First-principles data

* Ca₃Se₂Te (P3̄m1, #164): DFT (LDA) heat of formation -2.0 eV per atom
* As₃Ga₂In₄N₃ (P3m1, #156): DFT (LDA) heat of formation -0.1 eV per atom
* H₈PdPtSr₂ (C2/m, #12): DFT (PBEsol) heat of formation -0.5 eV per atom
* ordered Sn₀.₂₅Ge₀.₇₅S₂ (C2/m, #12): DFT (LDA) (remark: doubtful: it includes the strain energy of another functional's geometry) heat of formation -0.4 eV per atom